DFT results

## Al₅As₄P (Imm2)
SCAN results
directionally averaged hole effective mass (harmonic mean): 0.419 m_e

## Ru₄Sc₃V (P4/mmm)
optB88-vdW results
N(E) within ~0.2 eV of EF: 0.474 states/eV per atom

## L12 CrPt3 (Pm-3m), Zr substituting for Cr, 1 in 8
r2SCAN results
ΔE_sub: -3.0 eV

## C₃PZr₄ (R3̄m)
MACE-MPA-0 (machine-learned potential) results
Hill shear modulus: 126.8 GPa
modulus of elasticity (Hill average): 314.6 GPa
single-crystal elastic constant C11: 377.5 GPa
single-crystal elastic constant C12: 112.0 GPa
single-crystal elastic constant C13: 130.2 GPa
single-crystal elastic constant C33: 320.2 GPa

## silicon (Si) (C2/m), Al_Si (site 1 of 4), 2.08% Al doping
HSE06 results
remark: doubtful
total magnetization of the cell: 0.250 μ_B
largest local magnetic moment (spin contribution): 0.024 μ_B

## CdHgS₂ (R3m), (112̄0) slab, film 4.1 angstroms in thickness
PBEsol results
electron affinity χ: 4.1 eV

## Ag₂Ba₃CuIn₃Mg₆ (Fmm2)
SOGGA results
remark: doubtful: it includes the strain energy of another functional's geometry
mixing energy relative to BaMg₂AgIn and BaMg₂CuIn in the I4mm structure: 0.095 meV/atom

## Cs2GeClBr5 (I4mm), Sn substituting for Ge, 1 in 4
RS-DDH results
remark: doubtful
theoretical width of the largest electronic gap close to EF: 3.109 eV

## AgCu₅ (P4/mmm), v_Cu× (site 1 of 3), 54-atom supercell, Ag-rich conditions
N12 results
remark: doubtful: it includes the strain energy of another functional's geometry
ΔEf: 1.3 eV

## CuGa₂Te₄, (101) slab, thickness: approx. 10 Å, indexing: ordered cell
v2-sregTM results
theoretical band gap: 0.0 eV

## Ca₃GaO (Pm3̄m), Ge_Ga, 1-in-8 replacement
r2SCAN results
remark: doubtful
N(E) within ~0.4 eV of EF: 0.484 states/eV per atom

## tetragonal scheelite BiVO4 (I41/a), As substituting for V, 1 in 4
HSE06 results
theoretical width of the largest electronic gap close to EF: 3.336 eV
theoretical occupied-unoccupied gap: 3.336 eV

## I₂PdSe₆ (P1̄)
PET-OMat-S+D3(BJ) (machine-learned potential) results
remark: doubtful: it relaxed to a cell whose proportions differ from the given one's by over 8%
atomic volume: 27 Å^3/atom

## CuPS₃ (P4₂/mnm), Sn_P, 1-in-8 replacement
r2SCAN results
ΔE_sub: 0.1 eV

## Mn₂NiO₈, Tc_Mn in a sheet, 1-in-6 replacement
r2SCAN+rVV10 results
ΔE_sub: -1.4 eV

## Al₃AsIn₄Sb₆ (P1), As_In× (site 3 of 4), 28 atoms per supercell
M05-2X results
theoretical width of the largest electronic gap close to EF: 2.309 eV
theoretical occupied-unoccupied gap: 2.309 eV